| crystal | space group | system | functional | remark | conduction-band effective mass [m_0] |
|---|---|---|---|---|---|
| WMoS2Se2 | Pm | - | PBE+D3(BJ) | doubtful | 0.57 |
| Y3ScGaInN6 | Cm | - | TPSS | - | 0.30 |
| orthorhombic Y₂Sc₂Ga₃N₇ | Imm2 | - | PBEsol | doubtful | 0.61 |
| Sr2HfZrS4O2 | C2/m | - | PBE | - | 0.30 |
| monoclinic YNbO₄ | P2/c | - | PBE | - | 1.98 |
| GaS | P-6m2 | - | r2SCAN+D3(BJ) | - | 0.52 |
| monoclinic Ge₂SSe | P2₁/m | 2D sheet, thickness of 3 layers | rev-vdW-DF2 | doubtful | 2.11 |
| calcite (CaCO₃) | - | - | PBEsol+D3 | doubtful | 2.25 |
| monoclinic CdTaVO₆ | Cm | - | PBEsol | doubtful | 2.64 |
| orthorhombic HfZrTi₆O₁₆ | Pmmm | - | GFN1-xTB (tight binding) | doubtful | 2.07 |
| rhombohedral InAl₄P₅ | R3m | - | PBEsol | - | 0.34 |
| monoclinic TiPt₂S₂Se₄ | Cm | 2D sheet, 1L | r2SCAN+D3(BJ) | - | 0.87 |
| Th4O4SeS3 | I4mm | - | r2SCAN | - | 0.50 |
| ScBiSb2Te6 | Cm | - | r2SCAN+rVV10 | doubtful | 0.46 |
| HfZr2Se6 | R-3 | sheet, 3 layers | PBE+D3(BJ) | doubtful: the gap is so narrow that the bands may be inverted | 0.34 |
| rhombohedral NiO₈ICl | R3 | 2D sheet, thickness of 2 layers | rVV10 | - | 0.54 |